Simulation summary

r2SCAN gives MgZnPbSnTe4 (P2/m, monoclinic) an average nearest-neighbor distance at the 6-coordinate Te site of 3.084 Å.

HSE06 predicts that NaSr2LaTe4 (P2/m, monoclinic) has an average nearest-neighbor distance at the 6-coordinate Te site of 3.299 Å.